Q: What does r2SCAN give for a neutral missing iron atom (site 1 of 4) in Al3Fe8Sc [P3m1] (36-atom simulation cell, with respect to the elemental phases)?
A: The energy of formation is 1.43 eV.

Q: What does PBEsol give for neutral arsenic on the antimony site (site 2 of 5) in AsIn6Sb5 [P4mm] (24-atom simulation cell, with respect to the elemental phases)?
A: The energy of formation is 0.11 eV.

Q: What does PBEsol give for neutral hydrogen in an interstitial position in GeIr4La2Sn3 [P-4m2] (30-atom simulation cell, with respect to the elemental phases)?
A: The energy of formation is -0.23 eV.

Q: What does r²SCAN+rVV10 give for a neutral missing fluorine atom (3-fold site) in AgF8GaNi2 [Cmmm] (24-atom simulation cell, with respect to the elemental phases) (remark: doubtful: it includes the strain energy of another functional's geometry)?
A: The energy of formation is 5.48 eV.

Q: What does LDA give for neutral aluminum on the indium site (site 1 of 2) in Al3GaIn2P6 [C2] (36-atom simulation cell, with respect to the elemental phases) (remark: doubtful: it includes the strain energy of another functional's geometry)?
A: The energy of formation is -0.73 eV.

Q: What does r²SCAN+SOC give for neutral yttrium on the silver site in Ag2Al7SrY2 [C2/m] (36-atom simulation cell, with respect to the elemental phases) (remark: doubtful: it includes the strain energy of another functional's geometry)?
A: The energy of formation is 1.33 eV.

Q: What does rVV10 give for neutral tungsten on the selenium site (site 3 of 3) in S5Se3VW3 [Pm] (24-atom simulation cell, with respect to the elemental phases)?
A: The energy of formation is 3.98 eV.

Q: What does HSE06 give for a neutral In vacancy (site 5 of 5) in NiAg8In5 [Pm] (28-atom cell, from the pure elements) (remark: doubtful: it includes the strain energy of another functional's geometry)?
A: The energy of formation is 0.69 eV.

Q: What does HSE06 give for neutral niobium on the titanium site in AlNb2Ru4Ti [R-3m] (32-atom simulation cell, with respect to the elemental phases) (remark: doubtful: it includes the strain energy of another functional's geometry)?
A: The energy of formation is 1.42 eV.

Task: estimate the N12 result for a neutral missing antimony atom (site 2 of 6) in AsGa4In3Sb6 [P1] (28-atom simulation cell, with respect to the elemental phases).
Answer: energy of formation 2.16 eV

Q: What does r²SCAN+SOC give for a neutral missing lanthanum atom (13-fold site) in La2PtRhZn4 [Amm2] (32-atom simulation cell, with respect to the elemental phases) (remark: doubtful: it includes the strain energy of another functional's geometry)?
A: The energy of formation is 3.21 eV.

Q: What does r2SCAN give for a neutral In-on-Zn antisite (4-fold site) in La2Zn3InAl4 [P-4m2] (30-atom cell, from the pure elements)?
A: The energy of formation is 0.18 eV.